Calculated properties

Within HISS, SrAuGe3 (I4mm) is found to have a bulk elastic modulus of 75 GPa.
orthorhombic InGa$_{2}$Si (Pmmm) was studied in HSE06 (remark: doubtful: it includes the strain energy of another functional's geometry), where its ΔE$_{f}$ equals 0.2 eV per atom.
In2Ga2AsSbP2 (Pm) was studied in HSE06, where its ΔE$_{f}$ equals -0.3 eV per atom.
rhombohedral Sc$_{3}$In$_{2}$Al$_{2}$N$_{7}$ (R-3m) (biaxial ε$_{∥}$ = -1%, (0001) plane) was studied in PBE0, where its calculated E$_{g}$^dir equals 2.965 eV, its E$_{strain}$ equals 3.649 meV/atom and its avg. in-plane stress (+ = tension) equals -5.526 GPa.